[HSE06] monoclinic IGZO (P2/m), magnesium-zinc pair (Mg_{Zn}–Zn_{Ga}), Ga and Zn ordered in rows, charge 0, spin 1/2, about C1 symmetry, nucleus: O with 1 Ga at 1.89 Å, 2 Zn at 1.99 Å and 1 Mg at 2.10 Å, 2.81 Å from the atom with the most spin: oxygen-17 hyperfine interaction tensor eigenvalue closest to zero = 1.18 MHz, ¹⁷O principal hyperfine coupling constant (middle by magnitude) = 1.22 MHz, ¹⁷O principal hyperfine coupling constant (largest in magnitude) = -14.9 MHz, core-polarization contribution to the ¹⁷O isotropic hyperfine coupling constant = 4.32 MHz